DFT results

compound	system	theory	remark	initial-state ΔBE(Zn 1s) vs. the Zn mean in the defect-free film [eV]	initial-state Zn 1s core-level binding energy shift relative to the same atom in the defect-free structure [eV]
a-InGaZnO4 model prepared by cooling at 3 K/ps	Zn atom (bonded to 4 O; 2.96 Å from the defect) at an O vacancy holding two H (charge +2; as one H on metal and a hydroxyl; the missing O was bonded to 2 In and 1 Ga; nearest metals Ga at 1.9 Å, In at 2.0 Å, In at 2.3 Å, Ga at 3.3 Å and Zn at 3.6 Å)	DFT (r2SCAN)	not checked against measurements; a learned potential made the glass; without the cell's charged background, about 0.2 eV higher per unit of positive charge; with the core hole its sign may differ	-0.31	0.06